Computed values

r²SCAN run on Ni2Pd in P-3m1, (10-10) slab, 11.4 Å film (remark: doubtful: it includes the strain energy of another functional's geometry) finished: surface energy per unit area = 1.8 J/m^2
PET-MAD-S 1.6 (machine-learned potential) run on ZrGe2 (zirconium digermanide) in Cmcm, (001) slab, 3.8 Å film finished: surface energy per unit area = 1.2 J/m^2
PET-OMat-S (machine-learned potential) run on In3P2Sb in Imm2, (010) surface, 12.9 Å film finished: surface energy per unit area = 0.6 J/m^2
DFT-LDA run on AlMo2Li3O6 in C2/m, (100) slab, 9.0 Å film finished: surface energy per unit area = 2.6 J/m^2
DFT-LDA run on TiSi (titanium monosilicide) in Cmmm, (010) slab, 12.3 Å film finished: surface energy per unit area = 1.5 J/m^2
WC run on CuPt-ordered GaAlAs2 in R3m, (11-20) surface, 4.1 Å film (remark: doubtful: it includes the strain energy of another functional's geometry) finished: surface energy per unit area = 0.6 J/m^2
DFT-LDA run on SnSeS in Imma, (110) surface, 10.6 Å film (remark: doubtful: it includes the strain energy of another functional's geometry) finished: surface energy per unit area = 0.4 J/m^2
r²SCAN run on Cs2TeI6 in Fm-3m, (111) surface, 13.4 Å film finished: surface energy per unit area = 0.1 J/m^2
SevenNet-0 (machine-learned potential) run on Mg2CaSb2 in P-3m1, (10-11) slab, 7.1 Å film finished: surface energy per unit area = 0.5 J/m^2
DFT-LDA run on ZrLi in P4/nmm, (100) surface, 9.0 Å film (remark: doubtful: it includes the strain energy of another functional's geometry) finished: surface energy per unit area = 1.3 J/m^2
GGA-PBEsol run on GaInO3 in R3c, (11-20) surface, 10.5 Å film finished: surface energy per unit area = 1.3 J/m^2
SevenNet-l3i5+D3(BJ) (machine-learned potential) run on Hf2N2O in I4/mmm, (101) slab, 7.4 Å film finished: surface energy per unit area = 1.1 J/m^2